Simulation summary

Compound; Symmetry; Case; Theory; Remark; Result
B2 neptunium monotelluride; -; -; rVV10; -; "near-Fermi-level density of states (DOS, window half-width ≈ 0.2 eV) 2.812 states/eV per atom; mean Fermi speed 0.777 10⁵ m/s; spin polarization ratio near the Fermi energy 95.43 %; max. atomic spin moment ms 4.284 μ_B"
SnTeS4; C2/m; sheet, 5 layers; SG4; -; CBM effective mass 0.39 m₀
monoclinic HgAg2GeSSe3; Cm, #8; substitutional Bi impurity at the Ge site, 1 in 4; r2SCAN+rVV10+SOC; doubtful: it includes the strain energy of another functional's geometry; energy of substitution 1.32 eV
rhombohedral WTa2B6; R-3m, #166; -; MACE-MPA-0 (machine-learned potential); -; V/N 9.1 Å³/atom
cubic Al2ScLa; Fm-3m, #225; neutral Sc on the La site, 64-atom cell; HSE12; -; near-Fermi-level density of states (DOS, window half-width ≈ 0.4 eV) 0.319 states/eV per atom
CsRb2YI6; R3; neutral Rb vacancy (site 1 of 2), 30-atom cell; SCAN+rVV10; -; "calculated largest Eg near the Fermi energy 3.649 eV; calculated ε(lowest unoccupied) − ε(highest occupied) 0.000 eV"
zincblende beryllia(110); -; 5.4 Å film; LAK; doubtful: it includes the strain energy of another functional's geometry; surface energy 1.58 J/m^2
monoclinic ordered PtSe1.5Te0.5; P2/m, #10; -; HSE06; -; calculated electronic band gap 0.00 eV
stibnite antimony(III) sulfide; -; substitutional Se impurity at the Sb site (5-fold site), 1 in 16; MACE-MPA-0 (machine-learned potential); doubtful: it includes the strain energy of another functional's geometry; energy of substitution 2.00 eV
alpha-stannous oxide; P4/nmm, #129; substitutional Hf impurity at the Sn site, 1 in 16; optB88-vdW; -; near-Fermi-level density of states (DOS, window half-width ≈ 0.4 eV) 0.117 states/eV per atom
hexagonal ordered InSe0.75S0.25; P-6m2, #187; substitutional As impurity at the Se site (site 2 of 3), 1 in 18; rVV10; doubtful; "cell spin magnetic moment 0.141 μ_B; max. atomic spin moment ms 0.036 μ_B"
rhombohedral GaTlF6; R-3, #148; substitutional Al impurity at the Ga site, 1 in 4; r2SCAN+D3(BJ); -; energy of substitution -3.74 eV
monoclinic HgZnMg2Te4; Pm, #6; -; r²SCAN; -; V/N 32.8 Å³/atom
tetragonal RuMnScSi2; I-4m2, #119; neutral Si vacancy, 25-atom cell, from the pure elements; MACE-MPA-0 (machine-learned potential); -; formation energy E_f 2.92 eV
Ir3PtGe4; Pm; Al substituting for Ge (next to 4 Ir and 2 Pt), 1 in 16; GGA-PBEsol; -; energy of substitution -0.40 eV
MgCd2Se3; P-3m1; (10-10) surface, 13.7 Å film; TASK; -; valence band maximum below the vacuum level 6.09 eV
tetragonal Al4ZnCu3La2; P-4m2, #115; neutral La vacancy, 30-atom cell, from the pure elements; HSE06; doubtful: it includes the strain energy of another functional's geometry; formation energy E_f 4.41 eV
Ni8Al; I4/mmm; (001) surface, 7.0 Å film; HISS; doubtful: the run may have ended in a false, metastable or unconverged electronic or spin state; "near-Fermi-level density of states (DOS, window half-width ≈ 0.2 eV) 0.215 states/eV per atom; spin polarization ratio near the Fermi energy 25.12 %; max. atomic spin moment ms 0.979 μ_B"
InAl3P3Sb; Pm; -; HSE06; -; directionally averaged hole effective mass (harmonic mean) 0.254 m₀
Pb6Se5Te; C2/m; neutral Pb vacancy (site 1 of 2), 36-atom cell; r²SCAN; -; "average outward movement of the atoms coordinating the defect site 0.065 Å; largest displacement magnitude among host-lattice atoms 0.220 Å"
HfNi3Zn2; P-3m1; (10-10) surface, 10.8 Å film; GGA-PBEsol; -; calculated electronic band gap 0.00 eV
cubic BiPtSb; P213, #198; -; HSE06; -; near-Fermi-level density of states (DOS, window half-width ≈ 0.4 eV) 0.190 states/eV per atom
trigonal GaInSTe; P-3m1, #164; atomically thin sheet, 2 layers; HSE06+D3; -; "mean nearest-neighbour (NN) spacing 2.571 Å; thickness between the outermost atoms 13.44 Å; average spacing between adjacent layers 8.024 Å"
Sr2Cr3As2O2; C2; Si substituting for As, 1 in 8; HSE06; -; "near-Fermi-level density of states (DOS, window half-width ≈ 0.4 eV) 0.204 states/eV per atom; spin polarization ratio near the Fermi energy 21.09 %; cell spin magnetic moment 12.78 μ_B; max. atomic spin moment ms 3.436 μ_B"